First-principles data

Task: estimate the r2SCAN meta-GGA result for an O atom (neighbours Ga at 1.84 Å (which has 4 O), Ga at 1.97 Å (5 O), In at 2.28 Å (5 O), In at 2.45 Å (6 O); 2.19 Å from the defect) at an O vacancy (charge +1; the missing O was bonded to 1 In, 1 Ga and 1 Zn; nearest metals In at 1.9 Å, Zn at 2.1 Å, Ga at 2.3 Å, In at 3.0 Å and In at 3.4 Å) in amorphous InGaZnO4 (remark: not checked against measurements; a learned potential made the glass; it may ionize in a larger cell; this form is never the stable one in HSE06).
Answer: A_iso(¹⁷O) -112 MHz, smallest-magnitude principal value of the ¹⁷O hyperfine tensor -99.0 MHz, intermediate-magnitude principal component of the oxygen-17 hyperfine interaction -100 MHz and largest-magnitude ¹⁷O A-tensor principal component -137 MHz